First-principles data

r²SCAN gives Mn₂CoNi [#65] (remark: doubtful: it includes the strain energy of another functional's geometry) a heat of formation of 0.2 eV per atom.

DFT-LDA predicts that Co2NiCuAl4 [Pmm2] has a density of states within about 0.4 eV of the Fermi energy of 0.428 states/eV per atom.

PET-OMat-S (machine-learned potential) gives Ru₂CuAl₂ [#107] a G_VRH of 77.21 GPa, a VRH-averaged elastic modulus E of 202.1 GPa, an elastic tensor component C11 of 240.8 GPa, an elastic tensor component C12 of 149.3 GPa, an elastic tensor component C13 of 145.9 GPa and an elastic tensor component C33 of 224.0 GPa.

GGA-PBEsol predicts that Hf₂ZrTaW₄Si₄ [#39] (2/2 superlattice) has a heat of formation of -0.5 eV per atom.